Computed values

[HSE06+D3] Ga7AlSe5S3 (P3m1, trigonal), +6.75% shear strain between [1-100] and [11-20]: average nearest-neighbor distance = 2.385 Å, shortest Se nearest-neighbour distance = 2.406 Å, d_max from Se to its first coordination shell = 2.459 Å
[r²SCAN] Co6Sn5Al (Cmmm), on the lattice of Co6Ga5Al: average nearest-neighbor distance = 2.416 Å, mean distance between the tin site and the 8 closest atoms = 2.470 Å
[r²SCAN+D3(BJ)] scandium oxybromide (C2/m, monoclinic), on the lattice of ScOI: average nearest-neighbor distance = 2.352 Å, mean first-shell distance at the Br site = 3.565 Å
[HSE] Ga2Al4P3Sb3 (P-4m2, tetragonal), -3.6% biaxial strain in the (001) plane, other dimensions held: average nearest-neighbor distance = 2.409 Å, shortest Ga nearest-neighbour distance = 2.365 Å, d_max from Ga to its first coordination shell = 2.547 Å
[GGA-PBEsol] potassium sodium tantalum oxide KNaTa2O6 (Amm2, orthorhombic), +4.5% biaxial strain in the (001) plane, other dimensions held (remark: doubtful): average nearest-neighbor distance = 2.116 Å, shortest K nearest-neighbour distance = 2.761 Å
[r²SCAN+rVV10] MoTiSe4 (C2/m), on the lattice of HfTiSe4: average nearest-neighbor distance = 2.586 Å, mean distance between the molybdenum site and the 6 closest atoms = 2.599 Å
[r²SCAN] GeSi7C2 (R3m), -1.5% biaxial strain in the (11-20) plane, other dimensions held: average nearest-neighbor distance = 2.099 Å, shortest Ge nearest-neighbour distance = 1.976 Å, d_max from Ge to its first coordination shell = 2.138 Å
[r²SCAN] In3Al2N4As (Imm2, orthorhombic), +1.6% biaxial strain in the (001) plane, other dimensions held: average nearest-neighbor distance = 2.100 Å, shortest In nearest-neighbour distance = 2.174 Å, d_max from In to its first coordination shell = 2.229 Å
[r²SCAN] Mn5Pd intermetallic (Amm2, orthorhombic), on the lattice of Mn5Co: average nearest-neighbor distance = 2.375 Å, mean distance between the palladium site and the 12 closest atoms = 2.485 Å
[HSE] TlYbSe2 (P63/mmc), on the lattice of CsYbSe2: average nearest-neighbor distance = 3.039 Å, mean distance between the thallium site and the 6 closest atoms = 3.530 Å
[HSE06+D3] C16H4Br4N4 (P-1, triclinic), +3.6% biaxial strain in the (100) plane, other dimensions held: average nearest-neighbor distance = 1.339 Å, shortest Br nearest-neighbour distance = 1.874 Å, d_max from Br to its first coordination shell = 1.874 Å
[r²SCAN] IrO2 (P42/mnm), +2.25% shear strain between [110] and [001]: average nearest-neighbor distance = 1.958 Å, shortest O nearest-neighbour distance = 1.958 Å, d_max from O to its first coordination shell = 2.001 Å
[r²SCAN] PbBi2Ta2O9 (I4/mmm), on the lattice of BaBi2Ta2O9: average nearest-neighbor distance = 2.117 Å, mean distance between the lead site and the 12 closest atoms = 2.789 Å
[r²SCAN] Rb5RhTeO2 (P4/mmm, tetragonal), on the lattice of Rb5RhSeO2: average nearest-neighbor distance = 2.601 Å, mean distance between the tellurium site and the 12 closest atoms = 3.836 Å
[r²SCAN] rubidium lanthanum rhenium nitride Rb2LaReN4 (I-4, tetragonal), on the lattice of K2LaReN4: average nearest-neighbor distance = 2.158 Å, mean distance between the rubidium site and the 4 closest atoms = 2.920 Å
[GGA-PBEsol] bcc plutonium (remark: not the ground state; doubtful): average nearest-neighbor distance = 3.179 Å, closest interatomic contact involving plutonium = 3.179 Å